Simulation summary

| Formula | Symmetry | Theory | Remark | Mixing energy relative to TaNbAs₄ and TaNbP₄ in the Cm structure [meV/atom] |
|---|---|---|---|---|
| triclinic Ta₂Nb₂As₇P | P1 | HSE | doubtful: it includes the strain energy of another functional's geometry | 7.847 |